Calculated properties

| compound | symmetry | system | theory | result |
|---|---|---|---|---|
| rhombohedral PdPtTe<sub>2</sub> | R3m, No. 160 | Bi dopant on a Te site (Bi<sub>Te</sub>) (next to 3 Pd), 1 in 14 | PBE+D3(BJ) | density of states within about 0.4 eV of the Fermi level 0.471 states/eV per atom |
| TiMo3N4 | P-6m2 | Bi substituting for Mo (site 2 of 2), 1 in 12 | PBEsol | density of states within about 0.4 eV of the Fermi level 0.424 states/eV per atom |
| bcc Fe | Im-3m | neutral N interstitial, 32-atom cell | r²SCAN | density of states within about 0.4 eV of the Fermi level 0.681 states/eV per atom; spin polarisation near the Fermi level -50.98 % |
| HfN | I4/mmm | neutral Hf vacancy, under -1% of biaxial strain in the (001) plane, 32-atom cell | PBE | density of states within about 0.4 eV of the Fermi level 0.276 states/eV per atom |
| TaWTeS<sub>3</sub> | - | 2D sheet | PBEsol | density of states within about 0.4 eV of the Fermi level 0.523 states/eV per atom; energy of mixing from TaWS4 and TaWTe4 as such sheets 2.301 meV/atom |
| tetragonal Ti<sub>2</sub>TaCo<sub>9</sub> | P4/mmm, No. 123 | Al dopant on a Co site (Al<sub>Co</sub>) (site 4 of 4), 11.1% Al | SCAN | density of states within about 0.4 eV of the Fermi level 0.757 states/eV per atom |
| trigonal SnMoS<sub>2</sub>Se<sub>2</sub> | P3m1, No. 156 | neutral missing Mo atom (v<sub>Mo</sub>) (site 2 of 2), 36-atom cell | r²SCAN+rVV10 | density of states within about 0.4 eV of the Fermi level 0.309 states/eV per atom |
| orthorhombic HfTi<sub>3</sub>NbN<sub>5</sub> | Imm2, No. 44 | - | LDA | density of states within about 0.4 eV of the Fermi level 0.438 states/eV per atom |